Simulation summary

Crystal	Space group	Case	Method	Remark	ω_max(Γ) [cm^-1]
Cu2AlSi	Fm-3m	-	DFT (PBEsol)	without LO-TO splitting	242
211 MAX phase vanadium aluminum carbide	-	-2% uniaxial strain along [11-20]	r2SCAN meta-GGA	without LO-TO splitting	721
As₂BaMg₂O₈	No. 148	-	DFT (PBEsol)	without LO-TO splitting	882
BiCu₂LiS₄	No. 121	-1.5% biaxial strain in the (001) plane	PET-MAD-S 1.6 (machine-learned potential)	without LO-TO splitting	403
ordered Ga₀.₄Al₀.₆P₀.₄Sb₀.₆	No. 160	at 6 GPa	r2SCAN meta-GGA	without LO-TO splitting	409
CrMgO₆Pb₂	No. 87	-	r2SCAN meta-GGA	without LO-TO splitting	736
AlAs₂BiIn₂	No. 44	-	r2SCAN meta-GGA	without LO-TO splitting	320
Ga2AlB2As5	R3m	-	r2SCAN meta-GGA	without LO-TO splitting	660